Calculated properties

SnMn(101̄1) surface (#191), 4.2 Å thick
functional: DFT-r2SCAN
WF: 4.0 eV

SnC₂N₂S₂ (#2), Cl at the S position (Cl_{S}) (site 1 of 2), 1-in-8 replacement
functional: DFT (LDA)
total spin magnetic moment of the cell: 1 μ_B
maximum site-projected spin moment: 0.183 μ_B

Ca2PdZn7 (P-4m2), neutral Zn vacancy (site 5 of 5), 30-atom cell
functional: AM05
density of states N(E) averaged over approximately E_F ± 0.4 eV: 0.397 states/eV per atom

InZnAsTe(112̄0) surface (#160), 4.3 Å thick
functional: DFT-PBEsol
ionization potential (IP): 5.2 eV

InMnCsCl₆(112̄0) surface (#149), 6.5 Å thick
functional: vdW-DF2
electron affinity χ: 4.7 eV

Sn₂Ti₂SSe₇ (#1)
functional: HSE06+D3(BJ)
density of states N(E) averaged over approximately E_F ± 0.4 eV: 0.213 states/eV per atom

Pb₈SSe₆Te (#65), Sb at the Se position (Sb_{Se}) (site 2 of 2), 1-in-12 replacement
functional: MACE-MPA-0 (machine-learned potential)
energy of substitution: 1.7 eV

InTa₂Se₂S₂(1 0 0) surface (#44), 6.8 Å thick
functional: DFT-r2SCAN
surface energy per unit area: 0.9 J/m²

WP₂(1 0 0) surface (#36), 6.3 Å thick
functional: rev-vdW-DF2
WF: 5.2 eV

LaC₈(101̄1) surface (#191), 6.3 Å thick
functional: PET-MAD-S 1.6 (machine-learned potential)
surface energy per unit area: 1.0 J/m²

Nb6AgHg3 (Amm2)
functional: PET-MAD-S 1.6 (machine-learned potential)
cell volume per atom: 19 A^3/atom

Nb₂Na₂Se₃S (#156)
functional: HISS
remark: doubtful
harmonic average of the effective mass of holes over crystal directions: 0.635 m_0

MoTa₂(1 1 0) surface (#139), 9.1 Å thick
functional: DFT-PBEsol
WF: 4.7 eV

Sr3Nb4O12 (Im-3), Ta substituting for Nb, 1 in 8
functional: optB88-vdW
density of states N(E) averaged over approximately E_F ± 0.4 eV: 0.178 states/eV per atom

Sn₃In₃SrBa₂H₃ (#146)
functional: DFT-r2SCAN
harmonic average of the effective mass of holes over crystal directions: 0.083 m_0
energy of mixing ΔE_mix (reference states: BaInSnH and SrInSnH, both in space group P3m1): 0.300 meV/atom

In₃MgCaSr₃ (#160)
functional: DFT-r2SCAN
density of states N(E) averaged over approximately E_F ± 0.4 eV: 0.548 states/eV per atom
Hill-averaged shear modulus G_H: 18.82 GPa
polycrystalline Young's modulus (Hill): 46.58 GPa
energy of mixing ΔE_mix (reference states: Sr₄MgIn₃ and Ca₄MgIn₃, both in space group R3̄m): 12.25 meV/atom
polycrystalline Poisson's ratio ν (Hill average): 0.237
v_L (polycrystal): 3.578 km/s